Calculated properties

r2SCAN gives rhombohedral InGa3N2Sb2(11-20) (space group R3m, No. 160) (7.6 Å thick film) a nearest-neighbor distance averaged over all atoms of 2.201 angstrom, a slab thickness between the outermost nuclei of 7.285 angstrom and a separation of the closest pair of atoms of 1.870 angstrom.